Calculated properties

## TiC [Fm-3m], N bound to the Ti vacancy, N neighboring 5 Ti, matrix C moved off the regular sites, counting the energy to form the vacancy, NH3 as N source and H2 as by-product, removed Ti sent to its elemental reservoir
RPBE on rescaled r2SCAN geometries results
remark: not checked against measurements
solution energy (without zero-point energy): 4.75 eV
solution energy (with zero-point energy from r2SCAN): 4.34 eV

## added W atom in a-LaAlO3, charge state +4, EF at midgap, averaged over the lowest-energy site of each cell
DD-PBE0 on r2SCAN geometries results
remark: not checked against measurements; a learned potential made the glass
solution energy (against a free W atom): -6.84 eV

## RhAl [Pm-3m], Si on Al's site, rich limits set by the pure elements or spontaneous vacancies, ignoring other compounds
optB86b-vdW on r2SCAN geometries results
remark: not checked against measurements
solution energy (Rh-rich, Si from bulk Si): -0.98 eV
solution energy (Al-rich, Si from bulk Si): 0.75 eV

## Ni2Al3 [P-3m1], Co dopant on an Al site (Co_Al), lowest-energy inequivalent site, rich limits bounded by the elemental phases or spontaneous vacancy formation, competing compounds not considered
RPBE on r2SCAN geometries results
remark: not checked against measurements
solution energy (Ni-rich, Co from bulk Co): 0.90 eV
solution energy (Al-rich, Co from bulk Co): 1.90 eV

## Ni3Si [Pm-3m], Fe on Ni's site, rich limits set by the pure elements or spontaneous vacancies, ignoring other compounds
r2SCAN results
remark: not checked against measurements
solution energy (Ni-rich, Fe from bulk Fe): 0.54 eV
solution energy (Si-rich, Fe from bulk Fe): -0.04 eV

## Ta4N5 [I4/m], Sb dopant on a N site (Sb_N), most stable of the symmetry-inequivalent sites
PBEsol on r2SCAN geometries results
remark: not checked against measurements
solution energy (against bulk Sb and N2): 7.51 eV

## NbAl3 [I4/mmm], Au dopant on a Nb site (Au_Nb), element-rich limits at μi = μi(pure element) or where a vacancy formation energy reaches zero, other compounds neglected
optB86b-vdW on r2SCAN geometries results
remark: not checked against measurements
solution energy (Nb-rich, Au from bulk Au): 1.83 eV
solution energy (Al-rich, Au from bulk Au): 0.15 eV

## an extra Ag atom in borosilicate glass with four B to 15 Si, charge +1, Fermi level at mid-gap, mean over cells' lowest sites
PBEsol on r2SCAN geometries results
remark: not checked against measurements; the glass is a bond-switching model
solution energy (against bulk Ag): 2.24 eV
solution energy (against a free Ag atom): -0.85 eV